Computed values

Compound, Space group, System, Functional, Remark, Result, experiment
SiSn, F-43m, "(110) surface, 8.5 Å film, hydrogen-capped", DFT (PBE), doubtful: it includes the strain energy of another functional's geometry, surface energy γ relative to the bulk crystal and gas-phase H2 0.291 J/m2, -
monoclinic Ga2In3As3Sb2, "Cm, monoclinic", "point defect Vac_{Sb}× (next to 4 In), 30-atom host supercell", DFT-LDA, doubtful, total spin magnetic moment of the cell 0.000 Bohr magnetons; largest atomic spin magnetic moment 0.000 Bohr magnetons, -
tetrataenite (FeNi), -, "(101) facet, d_slab = 10.1 Å", RPBE, -, DOS near EF (about ±0.2 eV) 0.824 states/eV per atom; spin polarization near the Fermi level -61.33 %; largest atomic spin magnetic moment 2.790 Bohr magnetons, -
tetragonal RuZrSr2O6, "I4/m, tetragonal", -, MACE-MPA-0 (machine-learned potential), doubtful: the cell and its end members may not have kept one structure, mixing energy relative to SrRuO3 and SrZrO3 in the I4/mcm structure -8.045 meV per atom, -
rhombohedral AgYF4, "R-3m, rhombohedral", "point defect Pb_{Y}, site fraction 1/4", PET-OMat-S (machine-learned potential), -, energy of substitution 7.77 eV, -
orthorhombic NiPdGe2 (010) surface, "Pmc21, orthorhombic", d_slab = 12.0 Å, DFT (PBEsol), -, DOS near EF (about ±0.2 eV) 0.472 states/eV per atom, -
Ca2TiMn2O8, C2/m, -, r2SCAN meta-GGA, doubtful: it includes the strain energy of another functional's geometry, mixing energy relative to Ca2Mn3O8 and Ca2Ti3O8 in the C2/m structure 21.61 meV per atom, -
Au, Fm-3m, "(001) surface, 10.2 Å film", optB88-vdW, -, surface formation energy 1.12 J/m2, "Au (fcc, Fm-3m): mean surface energy = 1.4 J/m² (solid surface tension)"
trigonal ZnMg2O3, "P-3m1, trigonal", "point defect Mg_{Zn}×, 48-atom host supercell", r²SCAN0, -, calculated widest band gap in the vicinity of the Fermi level 6.245 eV; calculated HOMO-LUMO energy gap ΔEHL 6.245 eV, -
orthorhombic NbYB4, "Pmmm, orthorhombic", "point defect Vac_{Nb}×, 24-atom host supercell", DFT (PBEsol), -, DOS near EF (about ±0.4 eV) 0.228 states/eV per atom, -
tetragonal ordered Sn0.75Ge0.25, "I-42d, tetragonal", -, DFT (PBE), -, volume per atom 26.6 Å³ per atom, -
trigonal Mo2WTaN4, "P3m1, trigonal", -, DFT (PBE), -, DOS near EF (about ±0.4 eV) 0.320 states/eV per atom, -
trigonal TaWTiC3 (11-20) surface, "P3m1, trigonal", d_slab = 9.2 Å, DFT (PBEsol), -, surface formation energy 3.32 J/m2, -
beta-InSe, -, -, PBE+D3(BJ), -, ΔHf -0.48 eV/atom, "InSe (phase not stated): formation enthalpy = -28.2 kcal/mol (298 K, combustion calorimetry)"
tetragonal Fe2As, "P4/nmm, tetragonal", "point defect Ni_{Fe} (12-fold site), site fraction 1/16", DFT (PBEsol), -, a-axis lattice constant 3.548 Å; c-axis length 5.812 Å; mean dopant-site bond length (CN = 12) 2.502 Å; volume change per atom -0.724 %, -
Mo2Re, Fmmm, -, PET-OMAD-S (machine-learned potential), -, ΔHf 0.06 eV/atom, -